Simulation summary

rutile TiO2 supercell (16 formula units) with 1 V substituting for Ti and 1 N for O, lowest-energy arrangement identified, zero stress, space group Cm (No. 8), axes of the ideal rutile cell with a ≤ b; PBEsol on r2SCAN+rVV10 geometries (remark: not checked against measurements); average a-axis dynamical effective charge of oxygen: -3.12 e; ⟨Z*bb⟩ of O: -3.12 e; average Born effective charge of O along the c axis: -3.74 e; average a-axis dynamical effective charge of nitrogen: -2.40 e; ⟨Z*bb⟩ of N: -2.40 e; average Born effective charge of N along the c axis: -3.22 e
TiO2 (anatase, 12 f.u.) with Ti partially replaced by 4 Mg and 8 Sb, lowest-energy arrangement identified, unstressed, Cm, a ≤ b in the ideal anatase setting; PBEsol on r2SCAN+rVV10 geometries (remark: not checked against measurements); average a-axis dynamical effective charge of oxygen: -1.98 e; ⟨Z*bb⟩ of O: -1.91 e; average Born effective charge of O along the c axis: -1.88 e
RP Ba4Hf3O10, (001) film, -2% biaxial, Cmce, axes from the ideal Ruddlesden-Popper cell, labelled a ≤ b; PBEsol on r2SCAN+rVV10 geometries (remark: not checked against measurements); average a-axis dynamical effective charge of oxygen: -2.85 e; ⟨Z*bb⟩ of O: -2.85 e; average Born effective charge of O along the c axis: -2.75 e
rutile TiO2 with 1 B for Ti and 1 F for O in 16 formula units, lowest arrangement found, stress-free, space group P1, the ideal rutile cell's axes a ≤ b; PBEsol on r2SCAN+rVV10 geometries (remark: not checked against measurements; the rutile cell can't hold a distortion that may lower it); average a-axis dynamical effective charge of oxygen: -2.90 e; ⟨Z*bb⟩ of O: -2.89 e; average Born effective charge of O along the c axis: -3.56 e; average a-axis dynamical effective charge of fluorine: -1.81 e; ⟨Z*bb⟩ of F: -1.96 e; average Born effective charge of F along the c axis: -1.46 e
perovskite BaTiO3 with 1 La and 1 K for Ba per 8 formula units, zero-stress geometry with Cm symmetry, lowest-energy atomic arrangement found, axes chosen so that apc ≤ bpc ≤ cpc; PBEsol on r2SCAN+rVV10 geometries (remark: not checked against measurements); average a-axis dynamical effective charge of oxygen: -3.08 e; ⟨Z*bb⟩ of O: -3.08 e; average Born effective charge of O along the c axis: -3.03 e
perovskite-phase BaTiO3 with Sr occupying 4 of the Ba sites and Hf occupying 4 of the Ti sites in 8 formula units, one special quasirandom structure, stress-free, space group P1, pseudo-cubic axes ordered a ≤ b ≤ c; PBEsol on r2SCAN+rVV10 geometries (remark: not checked against measurements); average a-axis dynamical effective charge of oxygen: -2.92 e; ⟨Z*bb⟩ of O: -2.89 e; average Born effective charge of O along the c axis: -2.90 e